We ran RPBE on r2SCAN geometries on lanthanum impurity atoms dissolved in Al₂Cu (I4/mcm, tetragonal) (rich limits from the elemental reference phases or the onset of spontaneous vacancy formation, neglecting secondary compound phases) (remark: the same calculation in r2SCAN missed its lab check; this route is in doubt) and found that its Q (V_Al mechanism, equilibrium, Cu-rich, from the most stable site) is 1.53 eV and its Q (V_Al mechanism, equilibrium, Al-rich, from the most stable site) is 1.76 eV.